Calculated properties

With derived from Berry phases for the Born charges (r2SCAN), we obtain for YZr₅O₁₂ in P1, #1 a maximum principal value of the zirconium Born effective charge tensor of 6.22 e.